DFT results

According to SevenNet-l3i5 (machine-learned potential), ordered Cd0.2Zn0.8Se0.8Te0.2 in R3m, rhombohedral has a lowest zone-center optical phonon frequency (negative if imaginary) of 24.67 cm^-1. According to EAM (force field), Au3Ag2 in I4/mmm has a lowest zone-center optical phonon frequency (negative if imaginary) of 46.81 cm^-1. At the DFT (PBEsol) level, LaScPt2Zn in I-4m2, tetragonal shows a lowest zone-center optical phonon frequency (negative if imaginary) of 71.69 cm^-1. At the DFT (PBEsol) level, ordered In0.6Al0.4As0.2Sb0.8 in R3m, rhombohedral (-0.5% isotropic strain within the (0001) plane) shows a lowest zone-center optical phonon frequency (negative if imaginary) of 26.86 cm^-1. At the DFT (PBEsol) level, open-framework Si (Si24) in Cmcm (-1.6% uniaxial strain along [010]) shows a lowest zone-center optical phonon frequency (negative if imaginary) of 53.51 cm^-1. According to DFT (PBEsol), NiAgCu3 in Imm2 (-3% biaxial strain in the (001) plane) has a lowest zone-center optical phonon frequency (negative if imaginary) of 102.8 cm^-1. At the PET-OMAD-S (machine-learned potential) level, SrAuLiSi2 in I-4m2 shows a lowest zone-center optical phonon frequency (negative if imaginary) of 97.60 cm^-1. According to DFT (PBEsol), Fe2GaV in Fm-3m (-0.75% biaxial strain in the (001) plane) has a lowest zone-center optical phonon frequency (negative if imaginary) of 214.1 cm^-1. According to DFT (PBEsol), ordered In0.5Ga0.5Te in I4/mcm, tetragonal (-1.5% [100] uniaxial strain) has a lowest zone-center optical phonon frequency (negative if imaginary) of -44.04 cm^-1. At the DFT (PBEsol) level, CdSnZn2Te4 in I-4, tetragonal (-0.75% [001] uniaxial strain) shows a lowest zone-center optical phonon frequency (negative if imaginary) of 25.38 cm^-1. At the DFT (PBEsol) level, hexagonal CdSe shows a lowest zone-center optical phonon frequency (negative if imaginary) of 32.98 cm^-1. According to DFT-LDA, Rb2Sn2PSb in P3m1 has a lowest zone-center optical phonon frequency (negative if imaginary) of 38.06 cm^-1. At the DFT (PBEsol) level, Ti6SnSb2 in P-62m, hexagonal shows a lowest zone-center optical phonon frequency (negative if imaginary) of 79.57 cm^-1. According to GAM, CsO in Cmce, orthorhombic has a lowest zone-center optical phonon frequency (negative if imaginary) of 32.19 cm^-1, a ⟨ε_∞⟩ of 3.234 and a directionally averaged long-wavelength refractive index of 1.798. According to r2SCAN meta-GGA, SrCu3O4 in Cmmm, orthorhombic (-1% [010] uniaxial strain) has a lowest zone-center optical phonon frequency (negative if imaginary) of 121.8 cm^-1. According to r2SCAN meta-GGA, half-Heusler MgAuSn has a lowest zone-center optical phonon frequency (negative if imaginary) of 131.2 cm^-1.